Computed values

DFT (r2SCAN) run on tetragonal FeNb₄Te₄ (iron niobium telluride) (P4/mcc) finished: ΔHf = -0.48 eV per atom
DD-RSH-CAM with spin-orbit coupling run on AgInF4 (R-3m) finished: calculated energy gap = 5.67 eV
hybrid DFT (HSE06) run on tetragonal PdSe₂O₇ (I4/m) finished: calculated min. direct gap = 2.27 eV, calculated Eg (with SOC) = 2.27 eV
r2SCAN+rVV10 run on monoclinic PmP₂O₆Br (P2₁) finished: mean atomic volume = 18.1 Å³/atom
r2SCAN+rVV10 run on trigonal Sb₃S₄ (P3̄m1) finished: ΔHf = -0.23 eV per atom
r2SCAN+U+rVV10 run on monoclinic CuFeInO₄ (copper iron indium oxide) (P2/m) finished: D_calc = 6.11 g/cm^3, energy relative to the most stable decomposition products = 49 meV atom⁻¹
r2SCAN+U run on hexagonal Cr₂NbO₆ (chromium niobium oxide) (P6₃/mcm) finished: net spin moment = 0.00 Bohr magnetons per atom
DFT (r2SCAN) run on Pt2GeSi (Pmn21) finished: ΔHf = -0.58 eV per atom
DFT (r2SCAN) run on orthorhombic Os₃ReO₈ (osmium rhenium oxide) (Immm) finished: maximum magnetic moment on an individual atom = 1.01 Bohr magnetons, saturation magnetization = 0.09 T, abs(P(EF)) = 25 %
DFT (r2SCAN) run on monoclinic Na₈CeZr₃O₁₂ (sodium cerium zirconium oxide) (C2), gap: HSE06, wavelength: 589, thickness: 500 finished: calculated Kane energy at the minimum direct band gap = 0.00 eV
DFT (r2SCAN) run on Sr3Tm2Si5 (Cmcm) finished: mean atomic volume = 24.5 Å³/atom
DFT (r2SCAN) run on tetragonal Ba₅Fe₈Ru₂As₁₀ (barium iron ruthenium arsenide) (I4/m) finished: G = 30 GPa, E = 77 GPa
r2SCAN+U run on rhombohedral CuFeO₃ (copper iron oxide) (R3̄) finished: net spin moment = 0.60 Bohr magnetons per atom
DFT (r2SCAN) run on Ag2VCO2F6 (P-1), (1-12) surface finished: surface energy σ = 0.12 J m⁻²
r2SCAN+rVV10 run on hexagonal Li₂MgAs₂ (lithium magnesium arsenide) (P6₃mc) finished: D_calc = 3.17 g/cm^3, energy relative to the most stable decomposition products = 160 meV atom⁻¹, cohesive energy = 2.83 eV per atom, DOS at the Fermi level = 0.15 per eV per atom
DFT (r2SCAN) run on tetragonal ordered Sc₀.₆In₀.₄N (P4/nmm) finished: net spin moment = 0.00 Bohr magnetons per atom